Na5GaGe2 (sodium gallium germanide) [P21/m, no. 11], neutral Ga-on-Na antisite defect (12-fold site), 32-atom simulation cell, with respect to the elemental phases by SevenNet-0+D3(BJ) (machine-learned potential) → E_f -0.2 eV
intermetallic VW [Fd-3m, no. 227], neutral C at an interstitial site, V-rich limit, 32-atom supercell by PET-OMAD-S (machine-learned potential) → E_f 0.3 eV
intermetallic Pt4Cu2Al9 [P3m1, no. 156], neutral Pt vacancy defect (site 1 of 4), 45-atom simulation cell, with respect to the elemental phases by r2SCAN → E_f 3.4 eV
CaLa4Ag5 [P4/mmm], neutral Ca-on-La antisite (site 1 of 2), 40-atom cell, from the pure elements by PBEsol → E_f -0.1 eV
intermetallic MnAu2Al [P4/mmm, no. 123], neutral Au vacancy defect, 32-atom simulation cell, with respect to the elemental phases by PBEsol (remark: not the ground state) → E_f 1.1 eV
Ba2MgAl3Ge4 (barium magnesium aluminum germanide) [P-4m2, no. 115], neutral Ge vacancy defect (site 3 of 3), 30-atom simulation cell, with respect to the elemental phases by r2SCAN → E_f 2.3 eV
Cd6S5Se [P2/m, no. 10], neutral H at an interstitial site, 48-atom simulation cell, with respect to the elemental phases by PET-OMAD-S (machine-learned potential) → E_f 0.5 eV
Ca2Pd3AuSi4 (calcium palladium gold silicide) [P-4m2, no. 115], neutral Pd vacancy defect (site 1 of 3), 40-atom simulation cell, with respect to the elemental phases by WC (remark: doubtful: it includes the strain energy of another functional's geometry) → E_f 2.2 eV